Computed values

Task: estimate the v2-sregTM result for ZrTeSe4 (space group C2/m, No. 12) ((100) biaxial strain, ε = -3%).
Answer: harmonic mean of the directional hole effective masses 0.228 m_e

Q: What does r²SCAN give for IrRu3WSi5 (space group P4mm, No. 99)?
A: The atomic volume is 12.9 Å³/atom.

Task: estimate the rev-vdW-DF2 result for HfTiSnS6 (space group R3).
Answer: atomic volume 21.7 Å³/atom

Q: What does rev-vdW-DF2 give for TiIn2Se3 (space group P2_1/m, No. 11)?
A: The atomic volume is 24.8 Å³/atom.

Task: estimate the MACE-MPA-0 (machine-learned potential) result for Zn2GeO4 (space group I-42d).
Answer: ΔEf -1.70 eV per atom

Task: estimate the GGA-PBEsol result for Ni6PdCo (space group P-6m2, No. 187).
Answer: density ρ 9.754 g/cm^3, average distance from each atom to its closest neighbor 2.464 Å, lattice parameter along the a axis 4.998 Å, lattice parameter c 4.072 Å and average of the 12 shortest interatomic distances from the Co site 2.496 Å

Q: What does r2SCANh give for GaZnF5 (space group Immm, No. 71)?
A: The calculated Eg^dir is 6.255 eV.

Q: What does rev-vdW-DF2 give for SnZnSSe (space group P3m1) (+3% biaxial strain in the (0001) plane)?
A: The harmonic mean of the directional hole effective masses is 0.350 m_e and the mean in-plane stress (negative in compression) is 2.626 GPa.

Q: What does MACE-MPA-0 (machine-learned potential) give for iron(III) iodide (FeI3) (space group R-3, No. 148) (remark: doubtful: it includes the strain energy of another functional's geometry)?
A: The ΔEf is -0.28 eV per atom.

Task: estimate the PBEsol+D3(BJ) result for InAlMgS2Te2 (space group C2, No. 5).
Answer: ΔEf -0.75 eV per atom

Q: What does mBJ give for RuPbO3 (space group P2_1/m, No. 11) (under 8 GPa pressure)?
A: The harmonic mean of the directional hole effective masses is 0.529 m_e.

Task: estimate the AM05+U result for Sr3CaO4 (space group Pm-3m).
Answer: atomic volume 16.3 Å³/atom

Q: What does HSEsol give for Al3Cu2Au (space group P4/mmm, No. 123)?
A: The calculated energy band gap is 0.00 eV.

Q: What does PET-OMat-S (machine-learned potential) give for As4GeS8 (space group F-43m) (at 4.5 GPa)?
A: The atomic volume is 21.3 Å³/atom.

Task: estimate the PET-OMat-S (machine-learned potential) result for TlKI2 (space group R-3m, No. 166).
Answer: atomic volume 46.0 Å³/atom

Q: What does r2SCAN-L give for Ni7Ta (space group Fm-3m, No. 225) ([110] axis strained by +3%, remaining dimensions unchanged)?
A: The calculated energy band gap is 0.00 eV.